Simulation summary

trigonal TlAs2O6 (P-31m) by DFT-r2SCAN -> energy above the lowest-energy combination of other phases 56 meV/atom, N(E_F) 0.23 per eV per atom
trigonal Ni7Co2H (P-31m) by DFT-r2SCAN -> energy above the lowest-energy combination of other phases 30 meV/atom, N(E_F) 0.99 per eV per atom
rhombohedral GaCd4SbTe4 (R3m) by r²SCAN+D3 -> energy above the lowest-energy combination of other phases 31 meV/atom
KN3 (P4/mmm) by DFT-r2SCAN -> energy above the lowest-energy combination of other phases 25 meV/atom
monoclinic CsBH4S4 (Cc) by DFT-r2SCAN -> energy above the lowest-energy combination of other phases -14 meV/atom
orthorhombic Ga3Cu2Ni8Mn3 (Pmmm) by DFT-r2SCAN -> energy above the lowest-energy combination of other phases 25 meV/atom, N(E_F) 0.37 per eV per atom
PdPtBe2 (I4/mmm) by DFT-r2SCAN -> energy above the lowest-energy combination of other phases -8 meV/atom, N(E_F) 0.24 per eV per atom
tetragonal SCl3F3 (I-4) by r²SCAN+D4 -> energy above the lowest-energy combination of other phases 243 meV/atom
triclinic BeHPO4·5H2O (P1) by r²SCAN+rVV10 -> energy above the lowest-energy combination of other phases 13 meV/atom
rhombohedral Ti2LiCl6 (R3) by r²SCAN+U+rVV10 -> energy above the lowest-energy combination of other phases 27 meV/atom
rhombohedral LuDyS3 (R3) by DFT-r2SCAN -> energy above the lowest-energy combination of other phases 22 meV/atom
triclinic Li8Sb2O10 (P-1) by DFT-r2SCAN -> energy above the lowest-energy combination of other phases 43 meV/atom